DFT results

compound, symmetry, case, method, result
K2VBr6, Fm-3m, spins alternating (111) planes, vdW-DF-cx, N(E) within ~0.4 eV of EF 0.463 states/eV per atom; maximum atom-resolved spin moment 1.069 μB
AlO3Ti, Pnma, uniaxial [010] strain of -1.5%, DFT (r2SCAN), lattice parameter a 5.223 Å; cell length b 6.994 Å; cell length c 4.867 Å; ρ_calc 4.589 g/cm³; ⟨dNN⟩ 1.911 Å; d_min(Ti–first shell) 2.042 Å
CdHg4Se5, I-4, "(001) in-plane biaxial strain of -4.5%, no out-of-plane cell relaxation", DFT (r2SCAN), theoretical energy gap 0.0 eV
Ag4Co3IrTe8, R-3m, "(0001) in-plane biaxial strain of -3%, no out-of-plane cell relaxation", MACE-MPA-0 (machine-learned potential), strain-induced change in total energy 17.83 meV/atom; average in-plane stress (σxx + σyy)/2 (tensile > 0) -3.942 GPa
Ag2NaSe2Tl, P-3m1, -, PET-OMat-S (machine-learned potential), mean atomic volume 25 Å³/atom
Cd2SeTe3Zn2, Fmm2, -, DFT (r2SCAN), E_form -0.6 eV/atom
Cu2HgSiSeS2Te, Cm, +2% uniaxial strain along [001], DFT (PBEsol), mean atomic volume 22 Å³/atom
C6H9N3Te2, P21, -, r²SCAN+D3(BJ), E_form 0.0 eV/atom
orthorhombic NiSiTi, Pnma, uniaxial [100] strain of -2%, DFT (r2SCAN), longest center-to-vertex distance in the Si coordination polyhedron 2.619 Å; strain averaged over the two transverse directions 0.531 %
Mn3NP, Cmcm, spins ferromagnetic, OFR2, net magnetization 1.4 μ_B/atom
MnNb5, P4/mmm, uniaxial [100] strain of +2%, DFT (r2SCAN), mean atomic volume 17 Å³/atom
Mn2CdGa, P4/mmm, -, SevenNet-l3i5 (machine-learned potential), second-order elastic constant C44 46.64 GPa; isotropic Poisson ratio (VRH) 0.322; longitudinal wave velocity of the polycrystalline aggregate 3.969 km/s; polycrystalline shear wave velocity 2.034 km/s; θD^el 272.2 K
ZrTiPd2Si2, P-4m2, P-4m2 order with 33% unlike pairs, DFT (r2SCAN), N(E) within ~0.4 eV of EF 0.701 states/eV per atom; relative energy taking the P-4m2 atomic ordering with 100% unlike-species pairs as zero 567.2 meV/atom
ZnMn2CrO6, R3, +0.75% biaxial strain in the (0001) plane, CHGNet 0.3.0 (machine-learned potential), mean atomic volume 11 Å³/atom
CsCuF6, R-3, (10-10) plane strained biaxially by +1.5%, r²SCAN+SOC, conduction-band effective mass 4.01 m0
HfS4Sn, P-3m1, -, HISS+SOC, theoretical energy gap 2.3 eV